Calculated properties

| Crystal | Case | Theory | Remark | O 1s binding energy shift without final-state effects, relative to the O average in the defect-free film [eV] | Initial-state O 1s core-level binding energy shift relative to the same atom in the defect-free structure [eV] |
|---|---|---|---|---|---|
| amorphous InGaZnO4 | O atom (bonded to 1 In, 2 Ga and 1 Zn; 2.78 Å from the defect) at an O vacancy holding one H (charge -1; as H on metal; the missing O was bonded to 2 In, 1 Ga and 1 Zn; nearest metals Zn at 1.6 Å, Ga at 2.2 Å, In at 2.4 Å, Ga at 3.1 Å and In at 3.3 Å) | r2SCAN | not checked against measurements; a learned potential made the glass; metals trap two of the electrons, and in HSE06 such forms are almost never as stable as charge +1; without the cell's charged background, about 0.2 eV higher per unit of positive charge; with the core hole its sign may differ | 0.07 | 0.17 |
| amorphous oxide with a metal composition of In:Ga:Zn = 5:1:3 | O atom (bonded to 2 In, 1 Ga and 1 Zn; 3.72 Å from the defect) at interstitial H (charge -1; as a hydroxyl; nearest metals Zn at 2.4 Å, In at 2.6 Å, Zn at 2.6 Å, In at 2.7 Å and Zn at 2.9 Å) | r2SCAN | not checked against measurements; a learned potential made the glass; it may ionize in a larger cell; metals trap two of the electrons, and in HSE06 such forms are almost never as stable as charge +1; includes a lasting rearrangement of the glass; without the cell's charged background, about 0.2 eV higher per unit of positive charge; with the core hole its sign may differ | 0.26 | 0.30 |
| amorphous oxide with a metal composition of In:Ga:Zn = 2:1:2 | O atom (neighbours Ga at 1.86 Å (which has 4 O), Zn at 1.95 Å (4 O), Zn at 2.07 Å (2 O), In at 2.43 Å (6 O); 3.3 Å from the defect) at an O vacancy holding one H (charge -1; as H on metal; the missing O was bonded to 2 In and 2 Zn; nearest metals In at 2.2 Å, In at 2.2 Å, Zn at 2.5 Å, Zn at 2.9 Å and Zn at 3.0 Å) | r2SCAN | not checked against measurements; a learned potential made the glass; it may ionize in a larger cell; metals trap two of the electrons, and in HSE06 such forms are almost never as stable as charge +1; includes a lasting rearrangement of the glass; without the cell's charged background, about 0.2 eV higher per unit of positive charge; with the core hole its sign may differ | 0.66 | 0.85 |
| amorphous oxide with a metal composition of In:Ga:Zn = 2:2:1 | O atom (bonded to 1 In, 1 Ga and 1 Zn; 2.83 Å from the defect) at interstitial H (charge -1; as H on metal; nearest metals Ga at 1.7 Å, Zn at 1.8 Å, Zn at 2.7 Å, Ga at 3.0 Å and Ga at 3.1 Å) | r2SCAN | not checked against measurements; a learned potential made the glass; usually not the lowest form at this charge; without the cell's charged background, about 0.2 eV higher per unit of positive charge; with the core hole its sign may differ | -0.77 | -0.02 |